| compound | symmetry | case | theory | remark | electronic density of states near the Fermi level (within about 0.2 eV) [states/eV per atom] |
|---|---|---|---|---|---|
| PtCu₅Al₄ | P3m1 | - | r2SCAN | doubtful | 0.287 |
| Ta₂Si₃ | C2/m | - | BEEF-vdW | - | 0.224 |
| Pt₂In | P6₃/mmc | +2% biaxial strain in (0001), no Poisson relaxation | TPSS | - | 0.352 |
| Mg₂La₃Sn | Cmmm | ε_[010] = -1.2%, uniaxial | HSE06 | - | 0.711 |